Computed values

With DFT (r2SCAN), we obtain for a copper interstitial (Cu_i) in 4H-silicon carbide (most stable configuration of each charge state) (remark: not checked against measurements) a lowest principal value of the elastic dipole (positive if it expands the crystal) (charge +1, Fermi level at the valence band top) of 11.5 eV, a middle principal value of the elastic dipole (positive if it expands the crystal) (charge +1, Fermi level at the valence band top) of 16.1 eV and a highest principal value of the elastic dipole (positive if it expands the crystal) (charge +1, Fermi level at the valence band top) of 16.1 eV.

Calculations on antipolar orthorhombic (Pbca) ZrO2 with La on 12.5% of the cation sites and compensating vacancies on 3.12% of the O sites, with the dopants clustered on neighbouring sites (relaxed lattice, Zr28La4O62 simulation cell) with HSE06 on r2SCAN+rVV10 geometries (remark: not checked against measurements; the polar phase is strongly distorted) yield an energy relative to the polar Pca21 phase of -10.4 meV per formula unit.

With r2SCAN with HSE06 band edges, we obtain for a carbon interstitial (C_i) in tetragonal BTO (P4mm) (remark: the perfect host is probably unstable at 0 K; a lower state may be missing; the host's gap is unsure; the carriers probably lie mostly on the host's atoms) a transition level above valence band (0/-1) of 2.88 eV and a transition level below conduction band (0/-1) of 0.43 eV.

With r2SCAN+rVV10, we obtain for the etch step *Ir + *Cl → IrCl(g) (the Ir is an adatom, and takes Cl from the terrace) on (111) surface of iridium carrying 1.0 Cl per nm² on the terrace (cell area 1.02 nm²) (remark: the saddle may be that of another motion) a zero-point correction to the activation barrier of -0.01 eV.

Calculations on the band of the C-C stretch of CH bonded to two C and Hf (mixed with the C-C stretch of CH bonded to two C; bend of CH bonded to two C and Hf; the 3rd highest in wavenumber of 4 such; one mode per cell) at the reacting site after the step O-H* + Hf(MeCp)2Me(OMe) → O-Hf(MeCp)2(OMe)* + CH4 on surface-hydroxylated α-Al2O3(0001) with bridge-bonded OH at an areal density of 15.3 nm⁻² (simulation cell of 1.4 nm²) with DFT (PBEsol) (remark: the product may have lower forms) yield a mean length of the stretching bonds of 1.446 Å.

With r2SCAN ΔSCF on r2SCAN+rVV10 geometries, we obtain for an O atom (bonded to C) of intact adsorbed CO on bare CoSi2(111), ending in a Si-Co-Si trilayer (coverage 0.91 per nm²) (remark: its lab check passed, but had no case like this) a core-level O 1s binding energy (from the Fermi level, calibrated to one measured line) of 531.94 eV.

With DFT (r2SCAN), we obtain for the F–F solute pair (both atoms on Cu lattice sites) in copper (Fm-3m) (108-atom host supercell) (remark: not checked against measurements; the two sharing one site, which wasn't tried, may be lower; only an order of magnitude, with no vibrational entropy) a log10 of the equilibrium pairing constant (the pairs' concentration over the product of the lone atoms', all per host atom, in dilute solution at 100 °C) of 6.6 and a log10 of the equilibrium pairing constant (the pairs' concentration over the product of the lone atoms', all per host atom, in dilute solution at 400 °C) of 3.1.

Calculations on the etch step *Al + *OH + HF(g) → *Al-F + H2O(g) (HF turning OH into H2O) on AlN(0001), with OH on three in four of the top Al atoms and H2O on the rest (1.00 nm² cell) with HSE06-D3(BJ)//r2SCAN+rVV10 (remark: not checked against measurements; other bonds change too; the polar slab has an unscreened field; the surface is metastable, as it has a lower form) yield an adsorption energy before reaction (negative if bound) of -0.82 eV.